First-principles data

- HfZrO4 (Pc), complex formed by a vacant Zr site and a vacant O site, O site, 1 Hf + 2 Zr neighbours at a mean 2.11 Å, net moment 0 μB at charge 0 and 1 μB at charge -1: HISS (remark: one charge is never the lowest (negative U); one vibration describes it poorly; such values missed their lab check) effective phonon energy ħΩ in charge state 0, along the 0/-1 configuration coordinate 84 meV, Huang–Rhys factor in charge state -1, starting from the geometry of charge state 0 120, effective phonon energy ħΩ in charge state -1, along the 0/-1 configuration coordinate 33 meV
- MoC (P-6m2), Pt diffusing by the vacancy mechanism, substitutional on the C site, paired with V_C: RPBE on r2SCAN geometries (remark: the same calculation in r2SCAN missed its lab check; an upper bound) extrinsic diffusion activation energy (fixed vacancy concentration) 2.00 eV